Q: What does PBEsol ΔSCF on r2SCAN+rVV10 geometries give for an O atom (in C3H2CoNO4; bonded to N, and to 2 Ru of the surface) of reacted Co(CO)3(NO) (turned into C3HCoNO4 (with H from the slab, on H and Ru)) on Ru(0001) with one fcc-bound H atom per top-layer Ru atom (adsorbed at an areal density of 0.99/nm²) (remark: not checked against measurements; other products may be lower)?
A: The core-level O 1s binding-energy shift (relative to O bonded to N in gaseous Co(CO)3(NO), after adding the adsorbate-free surface's work function) is -3.97 eV.

Task: estimate the LAK ΔSCF on r2SCAN geometries result for an O atom (bonded to 1 Si at 1.58 Å and 1 Ru at 2.00 Å with an angle of 119°; 2.0 Å into the amorphous SiO2 from the electrode's outer plane) in a stack of metal-insulator-metal stack (amorphous SiO2, Ru(0001) electrodes, O excess of 1.1 atoms/nm²) (remark: atoms' shifts narrowly missed their lab check; one small model of the interface; the shift's zero is unsure by a few tenths of an eV).
Answer: core-level O 1s binding-energy shift (relative to the mean line 3 to 5.5 Å from the metal in the amorphous SiO2) -2.25 eV

Q: What does HSE06 ΔSCF on r2SCAN geometries give for an O atom (neighbours Ga at 1.87 Å (which has 4 O), Zn at 2.01 Å (4 O), In at 2.20 Å (5 O); 3.89 Å from the defect) at an O vacancy holding one H (charge -1; as H on metal; the missing O was bonded to 3 In and 1 Ga; nearest metals Ga at 2.0 Å, In at 2.2 Å, In at 2.3 Å, In at 2.7 Å and In at 3.0 Å) in amorphous InGaZnO4 of low density (5.53 g/cm³) (remark: not checked against measurements; a learned potential made the glass; metals trap two of the electrons, and in HSE06 such forms are almost never as stable as charge +1; without the cell's charged background, about 0.2 eV higher per unit of positive charge)?
A: The core-level O 1s binding-energy shift (relative to its element's mean in the defect-free film) is -0.16 eV.

Q: What does LAK ΔSCF on r2SCAN geometries give for an O atom (neighbours Ga at 2.01 Å (which has 5 O), In at 2.19 Å (5 O), In at 2.21 Å (6 O), Ga at 2.31 Å (4 O); 2.3 Å from the defect) at an O vacancy holding one H (charge +1; as H on metal; the missing O was bonded to 3 In and 1 Ga; nearest metals Ga at 1.8 Å, In at 2.3 Å, In at 2.4 Å, Ga at 3.2 Å and In at 3.3 Å) in In-Ga-O in the amorphous phase (In:Ga at. ratio 1:1) (remark: not checked against measurements; a learned potential made the glass; without the cell's charged background, about 0.2 eV higher per unit of positive charge)?
A: The core-level O 1s binding-energy shift (relative to its element's mean in the defect-free film) is -0.11 eV.